Calculations on a free-standing 2D crystal of Hf2SnSe6 (hafnium tin selenide) [P-31m] (2 layers) with HSE12 yield an electron affinity of 5.5 eV.
With r2SCAN, we obtain for the (100) surface of Tl3SeF [P21/m] (15.2 Å film) an electron affinity of 3.0 eV.
Calculations on the (001) surface of Fr2HgF2Cl2 [I4/mmm] (8.0 Å film) with HSE06 yield an electron affinity of 2.4 eV.
With HSE06, we obtain for the (100) surface of Cs3VO2S2 [Imm2] (6.5 Å film) an electron affinity of 0.9 eV.
With WC, we obtain for a free-standing 2D crystal of YBiO2I2 (remark: doubtful) an electron affinity of 4.3 eV.
With r2SCAN, we obtain for the (11-20) surface of NaYTl2Cl6 (sodium yttrium thallium chloride) [R-3] (15.0 Å film) an electron affinity of 3.1 eV.
Calculations on the (100) surface of SnSe3 (tin selenide) [P21/m] (5.6 Å film) with LDA yield an electron affinity of 4.5 eV.
With HSE12, we obtain for a free-standing 2D crystal of Ti2Pt3Se10 (titanium platinum selenide) [C2/m] (1 layer) an electron affinity of 4.6 eV.